Simulation summary

With transition-state theory on rev-vdW-DF2//r2SCAN+rVV10, we obtain for HfCl4 adsorbed on a full inhibitor layer of 1,3-dimethylimidazol-2-ylidene (bound by IMe → C5H7N2* + ½ H2; 3.8 per nm²), less one molecule per cell, on clean (0001) surface of ruthenium (in-plane cell area 1.57 nm²) (remark: not checked against measurements; with estimated vibrations) an Arrhenius activation energy of molecular desorption at 250 °C of 0.93 eV, a log10 of the rate coefficient for molecular desorption in s⁻¹ at 150 °C of 6.5, a log10 of the rate coefficient for molecular desorption in s⁻¹ at 250 °C of 8.6 and a log10 of the rate coefficient for molecular desorption in s⁻¹ at 350 °C of 10.0.
With transition-state theory on optB88-vdW//r2SCAN+rVV10, we obtain for (cyclopentadienyl)tris(dimethylamido)hafnium adsorbed on a full inhibitor layer of iodoethane (bound by EtI → C2H4* + I* + ½ H2; 2.7 per nm²) on clean (110) surface of tungsten (in-plane cell area 1.48 nm²) (remark: not checked against measurements; with estimated vibrations) an Arrhenius activation energy of molecular desorption at 250 °C of 0.80 eV, a log10 of the rate coefficient for molecular desorption in s⁻¹ at 150 °C of 9.5, a log10 of the rate coefficient for molecular desorption in s⁻¹ at 250 °C of 11.4 and a log10 of the rate coefficient for molecular desorption in s⁻¹ at 350 °C of 12.6.
With transition-state theory on r2SCAN+rVV10, we obtain for trimethylgallium adsorbed on a full inhibitor layer of (dimethylamino)trimethylsilane (bound by SiMe3(NMe2) + H* → SiC3H9* + C2H7N; 2.7 per nm²), less one molecule per cell, on amorphous Al2O3 with 7.2 OH per nm² (1.11 nm² cell) (remark: not checked against measurements; one patch of a glass that a learned potential made; the slab has a lower form; with estimated vibrations) an Arrhenius activation energy of molecular desorption at 250 °C of 1.26 eV, a log10(A_des / s⁻¹) for molecular desorption at 250 °C of 19.8, a log10 of the rate coefficient for molecular desorption in s⁻¹ at 150 °C of 4.8, a log10 of the rate coefficient for molecular desorption in s⁻¹ at 250 °C of 7.7 and a log10 of the rate coefficient for molecular desorption in s⁻¹ at 350 °C of 9.6.
With transition-state theory on r2SCAN+rVV10, we obtain for bis(acetylacetonato)dioxomolybdenum adsorbed on amorphous WO3 with an OH density of 4.1 nm⁻², as a model of native W oxide (in-plane cell area 1.46 nm²) (remark: not checked against measurements; one patch of a glass that a learned potential made) an Arrhenius activation energy of molecular desorption at 250 °C of 1.43 eV, a log10(A_des / s⁻¹) for molecular desorption at 250 °C of 19.7, a log10 of the rate coefficient for molecular desorption in s⁻¹ at 150 °C of 2.7, a log10 of the rate coefficient for molecular desorption in s⁻¹ at 250 °C of 5.9, a log10 of the rate coefficient for molecular desorption in s⁻¹ at 350 °C of 8.1 and a log10 of the rate coefficient for molecular desorption in s⁻¹ at 450 °C of 9.7.
With transition-state theory on optB88-vdW//r2SCAN+rVV10, we obtain for bis(acetylacetonato)dicarbonylruthenium adsorbed on a full inhibitor layer of acetic acid (bound by AcOH + OH* → C2H3O2* + H2O; 3.4 per nm²) on amorphous SiO2 with 4.1 OH per nm² (1.45 nm² cell) (remark: not checked against measurements; crowded by its periodic images; one patch of a glass that a learned potential made; the slab has a lower form; with estimated vibrations) an Arrhenius activation energy of molecular desorption at 250 °C of 1.29 eV, a log10 of the rate coefficient for molecular desorption in s⁻¹ at 150 °C of 3.3, a log10 of the rate coefficient for molecular desorption in s⁻¹ at 250 °C of 6.3 and a log10 of the rate coefficient for molecular desorption in s⁻¹ at 350 °C of 8.2.
Calculations on tetraisopropoxohafnium adsorbed on clean (110) surface of molybdenum (in-plane cell area 1.54 nm²) with transition-state theory on rev-vdW-DF2//r2SCAN+rVV10 (remark: this method missed its lab check on desorption) yield an Arrhenius activation energy of molecular desorption at 250 °C of 3.18 eV, a log10 of the rate coefficient for molecular desorption in s⁻¹ at 150 °C of -15.3, a log10 of the rate coefficient for molecular desorption in s⁻¹ at 250 °C of -8.0, a log10 of the rate coefficient for molecular desorption in s⁻¹ at 350 °C of -3.1 and a log10 of the rate coefficient for molecular desorption in s⁻¹ at 450 °C of 0.4.
Calculations on (cyclopentadienyl)tris(dimethylamido)hafnium adsorbed on a full inhibitor layer of butyl(dimethylamino)dimethylsilane (bound by SiMe2(nBu)(NMe2) → SiC8H20N* + ½ H2; 1.3 per nm²), less one molecule per cell, on clean (111) surface of copper (in-plane cell area 1.48 nm²) with transition-state theory on rev-vdW-DF2//r2SCAN+rVV10 (remark: not checked against measurements; with estimated vibrations) yield an Arrhenius activation energy of molecular desorption at 250 °C of 0.95 eV, a log10 of the rate coefficient for molecular desorption in s⁻¹ at 150 °C of 7.7, a log10 of the rate coefficient for molecular desorption in s⁻¹ at 250 °C of 9.9 and a log10 of the rate coefficient for molecular desorption in s⁻¹ at 350 °C of 11.4.
Calculations on (tert-butylimido)tris(dimethylamido)tantalum adsorbed on amorphous Si3N4 with 4.3 NH2 and 4.3 NH per nm² (1.16 nm² cell) with transition-state theory on HSE06-D3(BJ)//r2SCAN+rVV10 (remark: not checked against measurements; crowded by its periodic images; one patch of a glass that a learned potential made; the slab has a lower form) yield an Arrhenius activation energy of molecular desorption at 250 °C of 1.19 eV, a log10 of the rate coefficient for molecular desorption in s⁻¹ at 150 °C of 5.1, a log10 of the rate coefficient for molecular desorption in s⁻¹ at 250 °C of 7.9, a log10 of the rate coefficient for molecular desorption in s⁻¹ at 350 °C of 9.7 and a log10 of the rate coefficient for molecular desorption in s⁻¹ at 450 °C of 11.0.
With transition-state theory on optB88-vdW//r2SCAN+rVV10, we obtain for MoO2Cl2 adsorbed on a full inhibitor layer of (dimethylamino)trimethylsilane (bound by SiMe3(NMe2) → SiC5H14N* + ½ H2; 2.0 per nm²), less one molecule per cell, on clean (0001) surface of cobalt (in-plane cell area 1.47 nm²) (remark: not checked against measurements; with estimated vibrations) an Arrhenius activation energy of molecular desorption at 400 °C of 2.45 eV, a log10 of the rate coefficient for molecular desorption in s⁻¹ at 250 °C of -6.4, a log10 of the rate coefficient for molecular desorption in s⁻¹ at 400 °C of -1.1 and a log10 of the rate coefficient for molecular desorption in s⁻¹ at 550 °C of 2.2.
With transition-state theory on optB88-vdW//r2SCAN+rVV10, we obtain for tricarbonyl(trimethylenemethane)ruthenium adsorbed on a full inhibitor layer of bis(dimethylamino)dimethylsilane (bound by SiMe2(NMe2)2 + H* → SiC4H12N* + C2H7N; 2.3 per nm²), less one molecule per cell, on hydroxylated m-ZrO2(-111) surface (4.5 bridging OH/nm²) (in-plane cell area 1.33 nm²) (remark: not checked against measurements; with estimated vibrations) an Arrhenius activation energy of molecular desorption at 250 °C of 1.08 eV, a log10 of the rate coefficient for molecular desorption in s⁻¹ at 150 °C of 4.3, a log10 of the rate coefficient for molecular desorption in s⁻¹ at 250 °C of 6.8 and a log10 of the rate coefficient for molecular desorption in s⁻¹ at 350 °C of 8.5.
With transition-state theory on r2SCAN+rVV10, we obtain for tetrakis(dimethylamido)hafnium adsorbed on a full inhibitor layer of aniline (bound by aniline + OH* → C6H6N* + H2O; 3.6 per nm²) on wz-CoO(0001) with 5.7 bridging OH nm⁻², as a model of the native oxide on cobalt (in-plane cell area 1.40 nm²) (remark: not checked against measurements; with estimated vibrations) an Arrhenius activation energy of molecular desorption at 250 °C of 0.70 eV, a log10(A_des / s⁻¹) for molecular desorption at 250 °C of 19.1, a log10 of the rate coefficient for molecular desorption in s⁻¹ at 150 °C of 10.7 and a log10 of the rate coefficient for molecular desorption in s⁻¹ at 250 °C of 12.4.
With transition-state theory on optB88-vdW//r2SCAN+rVV10, we obtain for bis(cyclopentadienyl)ruthenium adsorbed on a full inhibitor layer of aniline (bound by aniline → C6H6N* + ½ H2; 4.5 per nm²) on TiN(100) (clean surface) (in-plane cell area 1.78 nm²) (remark: not checked against measurements; its electronic state is in doubt; with estimated vibrations) an Arrhenius activation energy of molecular desorption at 250 °C of 0.55 eV, a log10 of the rate coefficient for molecular desorption in s⁻¹ at 150 °C of 9.7, a log10 of the rate coefficient for molecular desorption in s⁻¹ at 250 °C of 11.0 and a log10 of the rate coefficient for molecular desorption in s⁻¹ at 350 °C of 11.9.
Calculations on RuO4 adsorbed on bare tetragonal W2N(001), of the β-Mo2N type (in-plane cell area 1.46 nm²) with transition-state theory on optB88-vdW//r2SCAN+rVV10 (remark: not checked against measurements; its electronic state is in doubt; the slab has a lower form) yield an Arrhenius activation energy of molecular desorption at 250 °C of 10.17 eV, a log10 of the rate coefficient for molecular desorption in s⁻¹ at 150 °C of -102.7, a log10 of the rate coefficient for molecular desorption in s⁻¹ at 250 °C of -79.6, a log10 of the rate coefficient for molecular desorption in s⁻¹ at 350 °C of -63.9 and a log10 of the rate coefficient for molecular desorption in s⁻¹ at 450 °C of -52.5.
Calculations on HfI4 adsorbed on amorphous Ta2O5 surface with an OH density of 4.7 nm⁻² (in-plane cell area 1.27 nm²) with transition-state theory on r2SCAN+rVV10 (remark: not checked against measurements; includes a surface proton's move; one patch of a glass that a learned potential made; the slab has a lower form) yield an Arrhenius activation energy of molecular desorption at 250 °C of 2.46 eV, a log10(A_des / s⁻¹) for molecular desorption at 250 °C of 18.0, a log10 of the rate coefficient for molecular desorption in s⁻¹ at 150 °C of -11.4, a log10 of the rate coefficient for molecular desorption in s⁻¹ at 250 °C of -5.8, a log10 of the rate coefficient for molecular desorption in s⁻¹ at 350 °C of -2.0 and a log10 of the rate coefficient for molecular desorption in s⁻¹ at 450 °C of 0.8.
Calculations on TiCl4 adsorbed on a full inhibitor layer of butanethiol (bound by BuSH + OH* → C4H9S* + H2O; 2.7 per nm²), less one molecule per cell, on amorphous TiO2 surface with an OH density of 4.1 nm⁻² (in-plane cell area 1.46 nm²) with transition-state theory on rev-vdW-DF2//r2SCAN+rVV10 (remark: not checked against measurements; one patch of a glass that a learned potential made; with estimated vibrations) yield an Arrhenius activation energy of molecular desorption at 250 °C of 1.26 eV, a log10 of the rate coefficient for molecular desorption in s⁻¹ at 150 °C of 2.0, a log10 of the rate coefficient for molecular desorption in s⁻¹ at 250 °C of 4.9 and a log10 of the rate coefficient for molecular desorption in s⁻¹ at 350 °C of 6.9.
With transition-state theory on HSE06-D3(BJ)//r2SCAN+rVV10, we obtain for (cyclopentadienyl)tris(dimethylamido)hafnium adsorbed on a full inhibitor layer of methanesulfonic acid (bound by MeSO3H + OH* → CH3SO3* + H2O; 4.2 per nm²), less one molecule per cell, on amorphous HfO2 surface with an OH density of 6.7 nm⁻² (in-plane cell area 1.19 nm²) (remark: not checked against measurements; one patch of a glass that a learned potential made; the reference layer relaxed to a lower form; with estimated vibrations) an Arrhenius activation energy of molecular desorption at 250 °C of 0.94 eV, a log10 of the rate coefficient for molecular desorption in s⁻¹ at 150 °C of 7.9, a log10 of the rate coefficient for molecular desorption in s⁻¹ at 250 °C of 10.1 and a log10 of the rate coefficient for molecular desorption in s⁻¹ at 350 °C of 11.5.
With transition-state theory on optB88-vdW//r2SCAN+rVV10, we obtain for H2 adsorbed on AlN(0001), with NH2 on three in four of the top Al atoms and NH3 on the rest, carrying the product of Mo(CO)6 → Mo(CO)5* + CO (in-plane cell area 1.00 nm²) (remark: not checked against measurements; the polar slab has an unscreened field) an Arrhenius activation energy of molecular desorption at 250 °C of 0.02 eV, a log10 of the rate coefficient for molecular desorption in s⁻¹ at 150 °C of 11.5, a log10 of the rate coefficient for molecular desorption in s⁻¹ at 250 °C of 11.6, a log10 of the rate coefficient for molecular desorption in s⁻¹ at 350 °C of 11.6 and a log10 of the rate coefficient for molecular desorption in s⁻¹ at 450 °C of 11.6.
Calculations on aniline adsorbed on amorphous InGaZnO4 surface with an OH density of 6.9 nm⁻² (in-plane cell area 1.16 nm²) with transition-state theory on HSE06-D3(BJ)//r2SCAN+rVV10 (remark: not checked against measurements; one patch of a glass that a learned potential made; the slab has a lower form) yield an Arrhenius activation energy of molecular desorption at 250 °C of 1.07 eV, a log10 of the rate coefficient for molecular desorption in s⁻¹ at 150 °C of 5.6, a log10 of the rate coefficient for molecular desorption in s⁻¹ at 250 °C of 8.1, a log10 of the rate coefficient for molecular desorption in s⁻¹ at 350 °C of 9.7 and a log10 of the rate coefficient for molecular desorption in s⁻¹ at 450 °C of 10.9.
With transition-state theory on rev-vdW-DF2//r2SCAN+rVV10, we obtain for HfCl4 adsorbed on a full inhibitor layer of acetic acid (bound by AcOH + OH* → C2H3O2* + H2O; 4.1 per nm²) on amorphous MoO3 slab with a surface OH density of 4.1 per nm², modeling the native oxide on molybdenum (in-plane cell area 1.46 nm²) (remark: not checked against measurements; a structure isn't fully relaxed; one patch of a glass that a learned potential made; the reference layer relaxed to a lower form; with estimated vibrations) an Arrhenius activation energy of molecular desorption at 250 °C of 1.01 eV, a log10 of the rate coefficient for molecular desorption in s⁻¹ at 150 °C of 5.7, a log10 of the rate coefficient for molecular desorption in s⁻¹ at 250 °C of 8.1 and a log10 of the rate coefficient for molecular desorption in s⁻¹ at 350 °C of 9.6.
Calculations on WCl5 adsorbed on Cu2O(100) with a bridging OH density of 5.6 nm⁻², as a model of the native oxide on Cu (in-plane cell area 1.43 nm²) with transition-state theory on rev-vdW-DF2//r2SCAN+rVV10 (remark: not checked against measurements; a lower, reacted state exists; an electron probably moves on adsorption; includes a rearrangement of the surface) yield an Arrhenius activation energy of molecular desorption at 250 °C of 1.45 eV, a log10 of the rate coefficient for molecular desorption in s⁻¹ at 150 °C of 0.3, a log10 of the rate coefficient for molecular desorption in s⁻¹ at 250 °C of 3.7, a log10 of the rate coefficient for molecular desorption in s⁻¹ at 350 °C of 5.9 and a log10 of the rate coefficient for molecular desorption in s⁻¹ at 450 °C of 7.5.